r2SCAN meta-GGA gives CaMgTi4O10 in Amm2 a formation energy per atom of -3.23 eV atom⁻¹.

SevenNet-0 (machine-learned potential) gives V3CoNi2Si3 in P3m1 a formation energy per atom of -0.20 eV atom⁻¹.

DFT (PBEsol) gives Hf4MnFe3 in P4/mmm a formation energy per atom of -0.33 eV atom⁻¹.

DFT-LDA predicts that MgSn2PbTe4 in P2/m (remark: doubtful: it includes the strain energy of another functional's geometry) has a formation energy per atom of -0.42 eV atom⁻¹.

RPA@r²SCAN predicts that MgTi2TaO6 in R3 has a formation energy per atom of -2.92 eV atom⁻¹.

rev-vdW-DF2 gives TiZrPtS6 in P3m1 a formation energy per atom of -1.20 eV atom⁻¹.

LAK predicts that MgTaPtAu in I-4m2 (remark: doubtful: it includes the strain energy of another functional's geometry) has a formation energy per atom of -0.44 eV atom⁻¹.

DFT (PBEsol) gives Ag2CdS2 in P21/c a formation energy per atom of -0.19 eV atom⁻¹.

HSE06 hybrid DFT gives niobium subnitride (Nb2N) in I41/amd (remark: doubtful: it includes the strain energy of another functional's geometry) a formation energy per atom of -0.94 eV atom⁻¹. Experimentally, Nb2N (phase not stated) has a formation enthalpy of -248.6 kJ/mol (298 K).

BEEF-vdW gives LaPtGeSi in Cmcm a formation energy per atom of -0.97 eV atom⁻¹.

HSE06 hybrid DFT predicts that Zr3TaGa2 in P-3m1 (remark: doubtful: it includes the strain energy of another functional's geometry) has a formation energy per atom of -0.45 eV atom⁻¹.

DFT (PBEsol) gives Ir7NiGe4 in C2/m a formation energy per atom of -0.12 eV atom⁻¹.

DFT (PBEsol) predicts that Co9ZnGa2 in P4/mmm has a formation energy per atom of -0.02 eV atom⁻¹.

HSE06 hybrid DFT gives NiCu2Mn2O6 in R3 (remark: doubtful: it includes the strain energy of another functional's geometry) a formation energy per atom of -1.18 eV atom⁻¹.

BEEF-vdW gives Hg2BeTe3 in P-3m1 a formation energy per atom of 0.15 eV atom⁻¹.

SCAN gives Rb2ZnCdAs2 in P-4m2 a formation energy per atom of -0.46 eV atom⁻¹.

r²SCAN+D3(BJ) gives Sc2AlInS6 in Cm (remark: doubtful: it includes the strain energy of another functional's geometry) a formation energy per atom of -1.58 eV atom⁻¹.

vdW-DF-C09 predicts that Ta4NbMo5 in P4/mmm (remark: doubtful: it includes the strain energy of another functional's geometry) has a formation energy per atom of -0.18 eV atom⁻¹.

PET-OMat-S (machine-learned potential) predicts that CoAg3Au3In5 in P3m1 has a formation energy per atom of 0.06 eV atom⁻¹.

MS2 predicts that PbSnTe2 in Pmm2 (remark: doubtful: it includes the strain energy of another functional's geometry) has a formation energy per atom of -0.30 eV atom⁻¹.

vdW-DF predicts that Al3PAs2 in P-3m1 has a formation energy per atom of -0.29 eV atom⁻¹.

MS0 predicts that Co2Ga3 in P-3m1 (remark: doubtful: it includes the strain energy of another functional's geometry) has a formation energy per atom of -0.26 eV atom⁻¹.

r²SCAN+rVV10 gives TaSi in Cmmm (remark: doubtful: it includes the strain energy of another functional's geometry) a formation energy per atom of -0.23 eV atom⁻¹.

r²SCAN+rVV10 gives manganese disulphide (MnS2) in P-3m1 a formation energy per atom of -0.85 eV atom⁻¹. Experiment gives MnS2 (hauerite, Pa-3) a formation enthalpy of -223.8 kJ/mol (298 K).